First-principles data

Calculations on the (11-20) surface of BeCd2ZnS4 (R3m) (9.6 Å film) with DFT (PBEsol) yield a calculated band gap of 1.98 eV.